Experiment gives SiC (4H, P63mc) a defect level below the conduction band of 0.12 eV (for Ti, acceptor, hexagonal site) and a defect level below the conduction band of 0.11 eV (for Ti, acceptor, electron trap, one of two levels).
Task: estimate the DD-RSH-CAM result for Ti substituting for Si in 4H-silicon carbide in P6_3mc, hexagonal (site 2a, first coordination shell 4 × C, average site–C distance 1.88 Å) (remark: less sure for a partly filled d or f shell; this method missed its lab check).
Answer: E(−/0) - E_VBM 3.02 eV and E_CBM - E(−/0) 0.31 eV

Task: estimate the GGA-PBEsol result for a substrate-free layer, 1 nm thick, parallel to the (110) plane of cobalt aluminide in Pm-3m, cubic (5 monolayers).
Answer: relaxed interlayer spacing d_1,2 (layers numbered from the top) 2.010 Å, relaxed interlayer spacing d_2,3 (layers numbered from the top) 1.990 Å and relaxed interlayer spacing d_3,4 (layers numbered from the top) 1.990 Å

Q: What does ωB97X-D3(BJ) give for gaseous Co(NO) (name: nitrosylcobalt) (remark: a ground state's spin is unsure; lacks the spin-orbit correction)?
A: The Hirshfeld charge of the cobalt atom is 0.26 e and the Hirshfeld charge on the nitrosyl ligand is -0.26 e.

Task: estimate the r²SCAN result for an O atom (bonded to 1 In and 3 Zn; 3.38 Å from the defect) at an O vacancy (charge 0; the missing O was bonded to 4 Zn; nearest metals Zn at 1.5 Å, Zn at 1.8 Å, Zn at 2.0 Å, Zn at 2.4 Å and Zn at 3.2 Å) in amorphous In-Zn-O with In:Zn = 1:5 (remark: not checked against measurements; a learned potential made the glass; with the core hole its sign may differ).
Answer: O 1s BE shift (initial state only) vs. mean O BE of the defect-free film 0.14 eV and initial-state O 1s core-level binding energy shift relative to the same atom in the defect-free structure 0.16 eV

Q: What does r²SCAN+rVV10 give for the reaction Si-O + NH3 → Si-NH2 + H-O of one molecule with one Si-O bond in fluorosilicate glass (SiOF) with 7% F (modelled as Si36F8O68) (at one 1.62 Å bond picked as typical, with the attacked Si bonded to 4 O, and the leaving O to 2 Si at an angle of 142° to the bond) (remark: the glass is a bond-switching model)?
A: The change in zero-point energy from the isolated gas molecule and empty glass to the transition state is 0.05 eV and the ZPVE contribution to the reaction energy ΔEr (w.r.t. the gas-phase reactant and guest-free glass) is 0.08 eV.

Q: What does transition-state theory on rev-vdW-DF2//r²SCAN+rVV10 give for the reaction Mo(cht)(CO)3 → Mo(cht)(CO)2* + CO (Mo(cht)(CO)3 = tricarbonyl(cycloheptatriene)molybdenum) at a full inhibitor layer of acetylacetone (enol) (bound by Hacac + OH* → C5H7O2* + H2O; 3.6 per nm²), less one molecule per cell, on amorphous Al2O3 film surface with an areal OH density of 7.2/nm² (in-plane cell area 1.11 nm², pressure of the gas 10 Pa) (remark: not checked against measurements; a lower path may exist; an unconfirmed saddle; one patch of a glass that a learned potential made; the slab has a lower form; with estimated vibrations)?
A: The activation energy of the reaction from the adsorbed state, from the local Arrhenius slope at 250 °C is 2.99 eV, the log10(k/s⁻¹) from the adsorbed state at 250 °C is -17.0, the decadic logarithm of the reverse reaction rate constant, k in s⁻¹, at 250 °C is 10.3 and the log10 of the reaction probability per surface collision at 250 °C is -30.1.

Task: estimate the r²SCAN+rVV10 result for Br/1H-WS2 (one Br atom, free-standing monolayer, one top-side V_S) (remark: r2SCAN+rVV10 missed the one such barrier measured; bonds of the sheet break open).
Answer: transition-state energy for permeation relative to the free atom 6.36 eV and energy relative to ½ Br2 (at the transition state for passing through) 7.52 eV

Task: estimate the rev-vdW-DF2 on r²SCAN+rVV10 geometries result for the reaction Si-C + H2 → Si-H + H-C of one molecule with one Si-C bond in amorphous SiBCN with 8% H (modelled as Si28B24N54C8H10) (at one 1.9 Å bond picked as typical, with the attacked Si bonded to 2 N and 2 C, and the leaving C to 2 B and 2 Si at angles of 95°, 115° and 130° to the bond) (remark: the same calculation in r2SCAN+rVV10 missed its lab check on reaction energies; the glass is a bond-switching model; this glass's gap and easiest reactions may be those of defects).
Answer: energy of reaction from the separated gas molecule and glass, negative when energetically favored 1.53 eV

Q: What does r²SCAN on r²SCAN+rVV10 geometries give for a C atom (bonded to 2 H, C and Si) of intact adsorbed Si(nPr)Cl3 on Ru(0001), with a quarter layer of O in hcp hollows (2×2) (coverage 0.99 per nm²) (remark: at best metastable, as a reacted form is lower)?
A: The atoms-in-molecules (AIM) charge on C in the ground state is -0.74 e, the Bader charge on core-ionised C, counting the hole's positive charge is -1.42 e and the screening electrons gained by the adsorbate with the core hole (Bader count, which overstates charge transfer) is 0.34.

Task: estimate the r²SCAN result for B_i at the Σ9(221)[1-10] STGB in NiAl (CsCl type) (1.35 solutes per nm² of boundary) (remark: a lower structure may exist).
Answer: d_min(B-Ni) 1.97 Å, d_min(B-Al) 2.12 Å and grain boundary expansion relative to the clean boundary, measured along the boundary normal 0.14 Å

Q: What does HSE06 ΔSCF on r²SCAN geometries give for the F interstitial in wurtzite gallium nitride (charge -1, atom: Ga with 4 N at 1.97 to 2.02 Å and 1 F at 1.98 Å, 2.0 Å from the defect) (remark: such values missed their lab check, which had only other elements)?
A: The Ga 2p core-electron binding energy shift (ΔCEBE) relative to the pristine lattice is -0.51 eV.

Task: estimate the transition-state theory on rev-vdW-DF2//r²SCAN+rVV10 result for the reaction O-H* + Ru(acac)2(CO)2 → O-Ru(acac)(CO)2* + Hacac (Ru(acac)2(CO)2 = bis(acetylacetonato)dicarbonylruthenium) on β-Si3N4(0001) with 6.0 OH/nm² and 6.0 NH/nm² (in-plane cell area 1.50 nm², pressure of the gas 10 Pa) (remark: this method missed its lab check on sticking probabilities; the saddle may be that of another motion; the slab has a lower form).
Answer: log10 of net reaction events per site per second at 150 °C, disregarding competing reactions -8.3, log10 of net reaction events per site per second at 250 °C, disregarding competing reactions -7.2, log10 of net reaction events per site per second at 350 °C, disregarding competing reactions -6.5 and log10 of net reaction events per site per second at 450 °C, disregarding competing reactions -5.9

Q: What does CCSD(T)//ωB97X-D3(BJ) give for the loss of I⁻ from BI2 on gas-phase electron attachment to leave neutral BI (remark: not checked against measurements)?
A: The thermodynamic energy threshold E_thr at 0 K is -0.96 eV.

Q: What does r²SCAN ΔSCF on r²SCAN+rVV10 geometries give for a Si atom (bonded to 3 H and N, and to N of the surface) of intact adsorbed SiH3(NiPr2) on pristine TiN (100) facet (coverage = 0.86/nm2) (remark: its lab check passed, but had no case like this)?
A: The BE(Si 2p3/2) relative to the Fermi edge with single-line experimental calibration is 101.68 eV.

Q: What does GGA-PBEsol give for Si randomly substituted for W in tungsten in Im-3m, cubic (concentration of 3.0 per 100 host sites)?
A: The mass per unit volume is 19.3 g/cm³ and the volume change relative to the perfect crystal with the same number of lattice sites (uncertainty at least 0.5 percentage points) is -0.6 %.

Q: What does r²SCAN+rVV10 on rev-vdW-DF2 geometries give for an ordered monolayer of the carboxylic acid C5H10O2 (R-COOH → RCOO* + ½ H2, R = butyl) on bare Au(111) (3.92 molecules per nm², 2 per cell) (remark: not checked against measurements; without the herringbone reconstruction)?
A: The per-molecule reaction energy ΔEr (from the uncoated surface and gaseous reactant, ΔEr < 0 favorable) is -0.13 eV and the substrate work function before coating is 5.30 eV.